First-principles data

Task: estimate the MACE-MPA-0 (machine-learned potential) result for TiRu<sub>6</sub>Si<sub>5</sub> (Cmmm) (-0.5% [010] uniaxial strain).
Answer: elastic strain energy 0.321 meV/atom and σ (uniaxial, tension positive) -1.595 GPa

Task: estimate the DFT (LDA) result for SnTeS<sub>4</sub> (P2/m) (+4.5% [100]/[010] shear strain).
Answer: electron effective mass m* 0.42 m₀

Task: estimate the DFT (PBEsol) result for TiTa3C3Si (R3m).
Answer: V/N 12.1 Å^3/atom

Task: estimate the hybrid DFT (HSE06) result for Ru<sub>4</sub>IrPdGe<sub>2</sub> (P-4m2).
Answer: heat of formation -0.11 eV/atom

Q: What does EAM (force field) give for Ni<sub>2</sub>CuTi<sub>5</sub> (Imm2) (remark: without LO-TO splitting)?
A: The ω<sub>max</sub>(Γ) is 316 cm-1.

Q: What does DFT (r2SCAN) give for Sr2HfPtO6 (Fm-3m) (at 10 GPa) (remark: doubtful: two programs disagree under PBEsol)?
A: The real part of the complex refractive index at 193 nm is 2.390 and the extinction coefficient k at 193 nm is 1.093.

Q: What does DFT (r2SCAN) give for CaSeO3 (P21/c) (-0.75% biaxial strain in the (010) plane)?
A: The V/N is 14.1 Å^3/atom.

Q: What does hybrid DFT (HSE06) give for Y<sub>2</sub>MnZrS<sub>6</sub> (R3)?
A: The V/N is 23.0 Å^3/atom.

Q: What does HSE06+D3 give for AsCl5 (C2/m)?
A: The electron effective mass m* is 0.59 m₀.

Q: What does HSE06+D3(BJ) give for C8H6N2O2Se4 (P-1) (on the lattice of C8H6N2O2S4)?
A: The calculated E<sub>g</sub>^dir is 1.276 eV.

Task: estimate the MN12-SX result for C<sub>2</sub>N<sub>4</sub>O<sub>4</sub>Te<sub>3</sub> (C2/c) (under an applied pressure of 3 GPa).
Answer: calculated E<sub>g</sub>^dir 1.056 eV

Task: estimate the v2-sregTM result for AlB2-type TiB2 (P6/mmm) (+3.6% uniaxial strain along [11-20]).
Answer: DOS within ~0.2 eV of E<sub>F</sub> 0.134 states/eV per atom